{"compound": "free-standing (010) slab of monoclinic (P21/c) HfO2 with 6 cation layers", "system": "NH3 coverage of 1 per 26 Å² on each side", "method": "r²SCAN+rVV10", "remark": "not checked against measurements; sensitive to the arrangement of H; the k-mesh can miss a band edge", "ionisation energy (mean of both faces) [eV]": 6.28, "electron affinity (mean of both faces) [eV]": 1.92, "calculated band gap (counting any surface states) [eV]": 4.36}
{"compound": "polar orthorhombic (Pca21) HfO2 with uncompensated vacancies on 1.56% of the O sites", "system": "(001) film at +2% biaxial strain, Hf32O63 cell, uniform polarization reversal with oxygen crossing the cation planes, through Pbcm", "method": "r²SCAN+rVV10", "remark": "this method missed its lab check; real films switch at far lower fields", "intrinsic coercive field from the path's steepest slope (forward) [MV/cm]": 15.9, "intrinsic coercive field from the path's steepest slope (backward) [MV/cm]": 15.9}
{"compound": "Sc/F co-substituted TiO2 (α-PbO2 type, 8 f.u., 1 Sc replacing Ti and 1 F replacing O)", "system": "lowest-energy configuration found, zero stress, space group P1", "method": "r²SCAN+rVV10", "remark": "not checked against measurements; the α-PbO2-type cell's phonons weren't tested", "mean bond length of Ti [Å]": 1.936, "effective coordination number of Ti": 5.4, "mean bond length of Sc [Å]": 2.063, "effective coordination number of Sc": 5.9}
{"compound": "CuLi2As", "space_group": "P63/mmc, No. 194", "system": "r²SCAN geometry", "method": "r²SCAN + Boltzmann transport with a constant mean free path", "remark": "this method missed its lab check; the bands' parts of the mean Hall coefficient nearly cancel, so unequal scattering could change even its sign; so anisotropic that a polycrystal's value can lie far from the mean", "ordinary weak-field Hall coefficient at 295 K (negative if electron-like) (field along a) [×10⁻¹⁰ m³/C]": -33.7, "ordinary weak-field Hall coefficient at 295 K (negative if electron-like) (field along c) [×10⁻¹⁰ m³/C]": 53.3, "ordinary weak-field Hall coefficient at 295 K (negative if electron-like) (averaged over directions) [×10⁻¹⁰ m³/C]": -4.72}
{"compound": "a-In-Zn-O (cation ratio In:Zn = 5:1)", "system": "O atom (bonded to 4 In; 2.66 Å from the defect) at an O vacancy holding two H (charge +2; as one H on metal and a hydroxyl; the missing O was bonded to 3 In; nearest metals In at 2.1 Å, In at 2.1 Å, In at 2.3 Å, In at 3.4 Å and In at 3.6 Å)", "method": "HSE06 on r²SCAN geometries", "remark": "such values missed their lab check; a learned potential made the glass; includes a lasting rearrangement of the glass", "quadrupole coupling C_Q of ¹⁷O [MHz]": -2.00}
{"compound": "3C-SiC", "space_group": "F-43m, No. 216", "system": "Va_C-Va_Si pair, 3C polytype, charge +1, spin 3/2, about C3v symmetry, nucleus: Si with 4 C at 1.88 to 1.89 Å, 4.61 Å from the atom with the most spin, mean of 6 alike", "method": "DD-PBE0 on HSE06 geometries", "remark": "a state with opposed spins is lower; not HSE06's ground state", "net spin on the atom (in its Voronoi cell) [electrons]": 0.007}
{"compound": "aqueous [In(C6H6O7)(H2O)4]⁺ ion", "system": "pentagonal bipyramidal, singlet, ligand bound by 1 alcohol OH and 2 carboxyl O, protonated at carboxyl O and coordinated alcohol O; ligand, in any protonation state: citrate", "method": "B3LYP-D4/C-PCM with 12 explicit outer waters", "mean bond length from In to the ligand's carboxyl O [Å]": 2.192, "mean bond length from In to the ligand's alcohol OH [Å]": 2.356, "mean bond length from In to water [Å]": 2.253, "number of hydrogen bonds donated to the outer waters": 8, "number of hydrogen bonds accepted from the outer waters": 4}
{"compound": "aqueous oxidation of the Ge-Si bond of GeH-Si at a corner of a ten-atom cage cut from silicon and capped with H, as on a (111) face, with Si elsewhere (a cluster model of SiGe) by peracetic acid", "system": "extra explicit H2O: 3, etchant: 1 mol/L, reaction type: multistep oxidation", "method": "ωB97M-V/SMD//B3LYP-D4", "remark": "this method missed its lab check; ωB97M-V's barriers for Ge and SiGe are far above those from measured etch rates", "gas-phase electronic part of the Gibbs energy barrier at 25 °C [kJ/mol]": 104.5, "continuum solvation part of the Gibbs energy barrier at 25 °C [kJ/mol]": -41.1, "zero-point part of the Gibbs energy barrier at 25 °C [kJ/mol]": -2.4, "thermal enthalpy part of the Gibbs energy barrier at 25 °C [kJ/mol]": 0.5, "entropic (-TΔS) part of the Gibbs energy barrier at 25 °C [kJ/mol]": 53.8}
{"compound": "clean Ir(111) surface", "system": "Cl atom (bonded to 3 Ir of the surface) of reacted SiMe2Cl2 (split into C2H6ClSi (on Ir) and Cl (on Ir)), adsorbate coverage of 0.98 per nm²", "method": "r²SCAN ΔSCF on r²SCAN+rVV10 geometries", "remark": "not checked against measurements; other products may be lower", "core-level Cl 2p3/2 binding-energy shift (relative to Cl bonded to Si in gaseous SiMe2Cl2, after adding the adsorbate-free surface's work function) [eV]": -1.48, "initial-state part of the Cl 2p3/2 shift (relative to Cl bonded to Si in gaseous SiMe2Cl2, after adding the adsorbate-free surface's work function) [eV]": 2.20, "final-state (screening) part of the Cl 2p3/2 shift (relative to Cl bonded to Si in gaseous SiMe2Cl2, after adding the adsorbate-free surface's work function) [eV]": -3.68}
{"compound": "an adlayer of atomic N on Al/Co-terminated CoAl(110)", "system": "0.91 nm² cell", "method": "rev-vdW-DF2", "remark": "the program warned about an electronic state", "work function (4.4 per nm²) [eV]": 5.21, "mean Bader charge per adsorbate (4.4 per nm²) [e]": -1.50, "work function (6.6 per nm²) [eV]": 5.45, "mean Bader charge per adsorbate (6.6 per nm²) [e]": -1.44}
{"compound": "amorphous phase of InGaZnO4 (270 K/ps quench)", "system": "In atom (bonded to 5 O; 2.19 Å from the defect) at an O vacancy (charge +2; the missing O was bonded to 1 In, 2 Ga and 1 Zn; nearest metals Ga at 2.1 Å, In at 2.2 Å, Ga at 2.3 Å, Zn at 2.4 Å and Ga at 3.6 Å)", "method": "HSE06 on r²SCAN geometries", "remark": "such values missed their lab check, which had only other elements; a learned potential made the glass", "quadrupole coupling C_Q of ¹¹⁵In [MHz]": -267}
{"compound": "polar tetragonal (P4mm) PbTiO3(001) slab between the (001) faces of two short-circuited platinum electrodes", "system": "PbO-terminated film of 17 cation planes under -3% biaxial strain, fcc Pt electrodes coherently strained to the film, sharp interfaces, monodomain", "method": "PBEsol with a finer k-mesh on r²SCAN+rVV10 geometries", "remark": "the same calculation in r2SCAN+rVV10 missed its lab check; a band edge may be pinned at the Fermi level; includes any change in the interface's bonding", "change in the electron barrier on polarization switching (pointing away from the electrode minus toward it) [eV]": 0.76}
{"compound": "GaLa3Br3", "space_group": "Pm-3m, No. 221", "system": "r²SCAN geometry", "method": "PBEsol + Boltzmann transport with a constant mean free path", "remark": "the same calculation in r2SCAN missed its lab check; without dispersion, so weakly bound layers or chains may lie too far apart", "ordinary weak-field Hall coefficient at 295 K (negative if electron-like) [×10⁻¹⁰ m³/C]": -6.96}
{"compound": "the gas-phase dissociation MgHEt⁻ → MgH⁻ + C2H5", "method": "ωB97M-V//ωB97X-D3(BJ)", "remark": "not checked against measurements; the ion is at best metastable", "dissociation energy at 0 K [eV]": 1.63}
{"compound": "B1-MgO/B1-CaO (001) superlattice", "system": "P4/mmm phase, 1/1 cation-layer periodicity, no external stress", "method": "r²SCAN+rVV10", "remark": "not checked against measurements", "mean bond length of Mg [Å]": 2.269, "shortest bond of Mg [Å]": 2.267, "effective coordination number of Mg": 6, "largest displacement of Mg from its ideal site [Å]": 0.00, "mean bond length of Ca [Å]": 2.269, "shortest bond of Ca [Å]": 2.267}
{"compound": "a-InGaZnO (In:Ga:Zn = 2:1:1)", "system": "Ga atom (bonded to 4 O; 2.91 Å from the defect) at an O vacancy (charge 0; the missing O was bonded to 1 In, 1 Ga and 1 Zn; nearest metals Zn at 1.5 Å, Ga at 1.7 Å, In at 2.1 Å, Ga at 2.9 Å and Zn at 3.5 Å)", "method": "LAK on r²SCAN geometries", "remark": "such values missed their lab check; a learned potential made the glass", "quadrupole coupling C_Q of ⁷¹Ga [MHz]": 23.8}